First-principles data

Crystal; System; Method; Remark; Thermodynamic charge transition level ε(+2/+1) above the valence-band maximum of bixbyite In2O3 [eV]
O vacancy near the interface of amorphous Al2O3 on cubic bixbyite In2O3(001); 5.2 Å deep in a-Al2O3, measured from interface 1; HISS; "one site in one model; the defect moves or rebonds away from this site; a nearby site is lower; a lower state of another sort isn't counted; a lower structure may be missing; the same calculation in HSE06 missed its lab check"; 2.90